First-principles data

At the PET-OMat-S (machine-learned potential) level, CdZn2SSe2 (Cm) (uniaxial strain ε = +1% along [100]) shows an average volume per atom of 24 Å^3/atom.
At the optB88-vdW level, ZrHfGe2Si2 (C2) shows an average volume per atom of 18 Å^3/atom.
At the PET-MAD-S 1.6 (machine-learned potential) level, ordered PbCl0.4Br1.6 (P4/n) shows an average volume per atom of 31 Å^3/atom.
At the PBEsol level, Co10Pd5Ni (Pm) shows an average volume per atom of 12 Å^3/atom.